amorphous HfO2 with a surface OH density of 6.7 nm⁻², surface Hf atom (bonded to 7 O; 2.6 Å below the adsorbate-free surface's top heavy atom) beside intact adsorbed Ta(NMe2)5, coverage 0.84 per nm² / HSE06 ΔSCF on r²SCAN+rVV10 geometries (remark: its lab check passed, but had no case like this; one small patch, and a learned potential made the glass; a bond of the surface opens; less sure for a transition metal in a compound) / Hf 4f7/2 chemical shift referenced to the substrate's own Hf 4f7/2 line: 0.59 eV